{"formula": "TeSe2", "sg": "C2", "xc": "phonons at Γ and the response to a field (r²SCAN+rVV10)", "low-frequency dielectric constant used as input to AMSET": 19.8, "effective polar phonon frequency in energy units [meV]": 17}
{"formula": "CaNb₂O₄", "sg": "Pbcm", "xc": "PBE0", "remark": "without LO-TO splitting", "maximum zone-center phonon frequency (no LO-TO splitting) [cm⁻¹]": 734}
{"formula": "ilmenite-type CuVO3", "sg": "R-3", "case": "start: r²SCAN, carriers: electrons", "xc": "G0W0@r²SCAN, with spin-orbit coupling where it matters, at 300 K", "DOS mass of electrons mde from G0W0 quasiparticle bands [m_e]": 9.50}
{"formula": "In₂MgSr", "sg": "Pnma", "case": "(103) surface plane", "xc": "r²SCAN+rVV10", "surface energy per unit area [J m⁻²]": 0.84}
{"formula": "CaS₂Zn", "sg": "Pmn2₁", "xc": "r²SCAN+rVV10", "formation energy [eV/atom]": -1.59}
{"formula": "AsCuSiTi", "sg": "P4/nmm", "xc": "GGA-PBEsol", "shear modulus [GPa]": 80, "modulus of elasticity in tension [GPa]": 201}
{"formula": "MgIn₂Te₄ (magnesium indium telluride)", "sg": "I4̄", "xc": "ensemble Monte Carlo (on r²SCAN's valleys corrected by HSE06)", "drop in electron drift velocity from its peak to its value at twice the peak field [%]": 19, "electron vd,max [10⁷ cm/s]": 0.78, "field E at which electron vd reaches 90% of v_max [kV/cm]": 13, "μe along the field (Monte Carlo) [cm² V⁻¹ s⁻¹]": 670, "electron ⟨E⟩ at 100 kV/cm [eV]": 0.277, "mean electron velocity over the first 50 nm of travel (E = 100 kV/cm) [10⁷ cm/s]": 0.81}
{"formula": "BiCuP₂Se₆", "sg": "R3̄", "xc": "r²SCAN+rVV10", "compression modulus [GPa]": 28}
{"formula": "AgInS₄Zn₂", "sg": "I4̄2m", "xc": "a model fitted to full electron-phonon transport (PBEsol, on bands fitted to HSE06's)", "n-type PF_max (averaged over directions, model fitted to full electron-phonon matrix elements) [μW/(cm K²)]": 4.8}
{"formula": "As₄Ba₃Pt₄", "sg": "Immm", "xc": "r2SCAN meta-GGA", "formation energy [eV/atom]": -0.77}
{"formula": "orthorhombic barium plutonate", "xc": "r2SCAN meta-GGA", "calculated density [g/cm3]": 8.47, "energy relative to competing phases [meV atom⁻¹]": -25, "E_coh [eV/atom]": 6.10, "measured": "BaPuO3 (cubic, Pm-3m): density 8.52 g/cm³"}
{"formula": "Ag₂O₄Zn", "sg": "I4₁/amd", "xc": "r²SCAN+U", "magnetic moment [μB per atom]": 0.00}